Computed values

r2SCAN+rVV10 run on monoclinic IrVTe4 (space group Cm, no. 8) finished: electrons per atom (filled shells, Ir 5d) = 8.1, band centre from the Fermi level (filled shells, Ir 5d) = -3.14 eV, electrons per atom (filled shells, V 3d) = 3.9, band centre from the Fermi level (filled shells, V 3d) = -1.56 eV, electrons per atom (filled shells, Te 5s) = 1.9, band centre from the Fermi level (filled shells, Te 5s) = -11.45 eV
DFT (r2SCAN) run on Li4InSbO6 (space group C2) finished: electrons per atom (filled shells, In 5s) = 0.6, band centre from the valence band top (filled shells, In 5s) = -4.59 eV, electrons per atom (filled shells, In 5p) = 0.7, band centre from the valence band top (filled shells, In 5p) = -2.91 eV, electrons per atom (filled shells, Sb 5s) = 0.7, band centre from the valence band top (filled shells, Sb 5s) = -7.11 eV
DFT (r2SCAN) run on rhombohedral Ca2Zn15Al2 (space group R-3m, no. 166) finished: electrons per atom (filled shells, Zn 3d) = 10, band centre from the Fermi level (filled shells, Zn 3d) = -7.83 eV, electrons per atom (filled shells, Al 3p) = 3.4, band centre from the Fermi level (filled shells, Al 3p) = -3.79 eV
DFT (r2SCAN) run on monoclinic EuAu2(SO4)4 (space group C2/m, no. 12) finished: electrons per atom (filled shells, Eu 5d) = 0.9, band centre from the Fermi level (filled shells, Eu 5d) = -6.56 eV, electrons per atom (filled shells, Eu 4f) = 6.5, band centre from the Fermi level (filled shells, Eu 4f) = -0.82 eV, electrons per atom (filled shells, Au 5d) = 9.0, band centre from the Fermi level (filled shells, Au 5d) = -4.73 eV
r2SCAN+U run on Li2FeV(PO4)2 (space group P21/m) finished: electrons per atom (filled shells, O 2p) = 5.1, band centre from the valence band top (filled shells, O 2p) = -5.85 eV
r2SCAN+rVV10 run on triclinic C2H8AgN2O4Re (space group P-1, no. 2) finished: electrons per atom (filled shells, O 2p) = 4.7, band centre from the valence band top (filled shells, O 2p) = -3.61 eV, electrons per atom (filled shells, N 2p) = 4.0, band centre from the valence band top (filled shells, N 2p) = -5.70 eV, electrons per atom (filled shells, H 1s) = 0.6, band centre from the valence band top (filled shells, H 1s) = -6.07 eV
DFT (r2SCAN) run on monoclinic ordered Ge0.5Si0.5 (space group P21, no. 4) finished: electrons per atom (filled shells, Ge 4s) = 1.3, band centre from the valence band top (filled shells, Ge 4s) = -9.33 eV, electrons per atom (filled shells, Ge 4p) = 2.8, band centre from the valence band top (filled shells, Ge 4p) = -3.68 eV, electrons per atom (filled shells, Si 3p) = 2.7, band centre from the valence band top (filled shells, Si 3p) = -3.88 eV
DFT (r2SCAN) run on Rb2SiF6 (space group Fm-3m) finished: electrons per atom (filled shells, Rb 4p) = 6.0, band centre from the valence band top (filled shells, Rb 4p) = -6.43 eV, electrons per atom (filled shells, Si 3p) = 0.6, band centre from the valence band top (filled shells, Si 3p) = -3.67 eV, electrons per atom (filled shells, F 2p) = 5.7, band centre from the valence band top (filled shells, F 2p) = -1.60 eV
DFT (r2SCAN) run on orthorhombic Zr2O (space group Pnnm, no. 58) finished: electrons per atom (filled shells, Zr 4d) = 2.8, band centre from the Fermi level (filled shells, Zr 4d) = -2.05 eV, electrons per atom (filled shells, O 2p) = 4.8, band centre from the Fermi level (filled shells, O 2p) = -6.96 eV
r2SCAN+U run on monoclinic BaCo3(P2O7)2 (space group P21/c, no. 14) finished: electrons per atom (filled shells, O 2p) = 5.1, band centre from the valence band top (filled shells, O 2p) = -3.66 eV
DFT (r2SCAN) run on monoclinic Y2Sc3Sn2 (space group C2/m, no. 12) finished: electrons per atom (filled shells, Y 4d) = 2.1, band centre from the Fermi level (filled shells, Y 4d) = -1.34 eV, electrons per atom (filled shells, Sc 3d) = 1.8, band centre from the Fermi level (filled shells, Sc 3d) = -1.18 eV, electrons per atom (filled shells, Sn 5s) = 1.4, band centre from the Fermi level (filled shells, Sn 5s) = -7.66 eV
DFT (r2SCAN) run on tetragonal Hf2ZrNi4Bi2Sb2 (space group I-42m, no. 121) finished: electrons per atom (filled shells, Hf 5d) = 3.1, band centre from the valence band top (filled shells, Hf 5d) = -2.46 eV, electrons per atom (filled shells, Zr 4d) = 3.2, band centre from the valence band top (filled shells, Zr 4d) = -2.20 eV, electrons per atom (filled shells, Ni 3d) = 8.9, band centre from the valence band top (filled shells, Ni 3d) = -1.96 eV
DFT (r2SCAN) run on orthorhombic Rh3PtGa2 (space group Pmc21, no. 26) finished: electrons per atom (filled shells, Ga 4p) = 2.1, band centre from the Fermi level (filled shells, Ga 4p) = -4.11 eV
DFT (r2SCAN) run on cubic NbCoRuIn (space group F-43m, no. 216) finished: electrons per atom (filled shells, Nb 4d) = 4.1, band centre from the Fermi level (filled shells, Nb 4d) = -2.87 eV, electrons per atom (filled shells, Co 3d) = 7.8, band centre from the Fermi level (filled shells, Co 3d) = -2.35 eV, electrons per atom (filled shells, Ru 4d) = 7.4, band centre from the Fermi level (filled shells, Ru 4d) = -2.51 eV
DFT (r2SCAN) run on orthorhombic Y7Au2S2 (space group Imm2, no. 44) finished: electrons per atom (filled shells, Y 4d) = 2.1, band centre from the Fermi level (filled shells, Y 4d) = -2.01 eV, electrons per atom (filled shells, Au 5d) = 9.5, band centre from the Fermi level (filled shells, Au 5d) = -5.25 eV, electrons per atom (filled shells, S 3p) = 4.7, band centre from the Fermi level (filled shells, S 3p) = -5.04 eV
r2SCAN+rVV10 run on orthorhombic Cs2LiPbBr5 (space group Cmc21, no. 36) finished: electrons per atom (filled shells, Cs 5p) = 6.0, band centre from the valence band top (filled shells, Cs 5p) = -6.56 eV, electrons per atom (filled shells, Pb 6s) = 2.0, band centre from the valence band top (filled shells, Pb 6s) = -6.26 eV, electrons per atom (filled shells, Pb 6p) = 1.4, electrons per atom (filled shells, Br 4p) = 5.6
DFT (r2SCAN) run on orthorhombic La2Mg4CoIr (space group Amm2, no. 38) finished: electrons per atom (filled shells, Ir 5d) = 8.4, band centre from the Fermi level (filled shells, Ir 5d) = -2.39 eV
DFT (r2SCAN) run on cubic Pd3In8Ga (space group Pm-3m, no. 221) finished: electrons per atom (filled shells, Ga 4s) = 1.1, band centre from the Fermi level (filled shells, Ga 4s) = -6.56 eV, electrons per atom (filled shells, Ga 4p) = 2.4, band centre from the Fermi level (filled shells, Ga 4p) = -3.53 eV
DFT (r2SCAN) run on RhRuTe4 (space group P21/c) finished: electrons per atom (filled shells, Te 5p) = 4.0, band centre from the Fermi level (filled shells, Te 5p) = -4.42 eV
r2SCAN+U run on tetragonal Ca2MnF6 (space group P42/mnm, no. 136) finished: electrons per atom (filled shells, Mn 3d) = 5.1, band centre from the valence band top (filled shells, Mn 3d) = -1.62 eV, electrons per atom (filled shells, F 2p) = 5.8, band centre from the valence band top (filled shells, F 2p) = -3.96 eV
DFT (r2SCAN) run on Ag5Al4 (space group I4/mmm) finished: electrons per atom (filled shells, Ag 4d) = 9.8, band centre from the Fermi level (filled shells, Ag 4d) = -5.82 eV, electrons per atom (filled shells, Al 3p) = 2.5, band centre from the Fermi level (filled shells, Al 3p) = -4.15 eV
r2SCAN+rVV10 run on monoclinic Ta2TeSe2 (space group C2/m, no. 12) finished: electrons per atom (filled shells, Se 4p) = 4.4, band centre from the Fermi level (filled shells, Se 4p) = -3.44 eV
DFT (r2SCAN) run on tetragonal Sc5PtGa4 (space group P4/mmm, no. 123) finished: electrons per atom (filled shells, Sc 3d) = 1.9, band centre from the Fermi level (filled shells, Sc 3d) = -2.25 eV, electrons per atom (filled shells, Pt 5d) = 9.0, band centre from the Fermi level (filled shells, Pt 5d) = -3.92 eV, electrons per atom (filled shells, Ga 4s) = 1.2, band centre from the Fermi level (filled shells, Ga 4s) = -6.80 eV
r2SCAN+rVV10 run on trigonal Ni(N2H4)3(NO3)2 (space group P-3c1, no. 165) finished: electrons per atom (filled shells, H 1s) = 0.4, band centre from the valence band top (filled shells, H 1s) = -7.39 eV